Calculated properties

With ωB97X-D3(BJ), we obtain for the vapor-phase addition of BCl₃ to the tantalum complex Ta((CH₃)₃CN)(N(CH₃)₂)3 to form Ta(BCl₂NC(CH₃)₃)(N(CH₃)₂)3Cl a net charge on the Ta atom in reactant 1 by Hirshfeld partitioning of 0.67 e, a reacting B-Cl bond distance in reactant 2 of 1.74 Å, a Mayer bond order of the reacting B-Cl bond in the second reactant of 1.33 and a Hirshfeld charge on B in the second reactant of 0.16 e.